Computed values

monoclinic sodium neptunium fluoride Na2NpF6 [No. 5] was studied in r2SCAN, where its magnetization M equals 0.00 μB per atom.
Within r2SCAN+U, tetragonal sodium strontium cobalt oxide Na2SrCoO4 [No. 82] is found to have a magnetization M of 0.00 μB per atom.
Within r2SCAN+rVV10, monoclinic cesium magnesium uranium selenide Cs2MgU2Se6 [No. 12] is found to have a magnetization M of 0.36 μB per atom.
Within r2SCAN, tetragonal MgTi2Co2Ir2Al [No. 115] is found to have a magnetization M of 0.00 μB per atom.